DFT results

With GGA-PBEsol, we obtain for CdSmPd [P-62m] a cell volume per atom of 22.2 Å^3/atom.
Calculations on Ni4CoFe3Mn2 [P4mm] with MACE-MPA-0 (machine-learned potential) yield a cell volume per atom of 11.5 Å^3/atom.
With PET-OMAD-S (machine-learned potential), we obtain for SnBiSbS4 [I-4m2] (at 2 GPa) a cell volume per atom of 23.7 Å^3/atom.
Calculations on Ga4PN3 [P-43m] with AM05 yield a cell volume per atom of 13.5 Å^3/atom.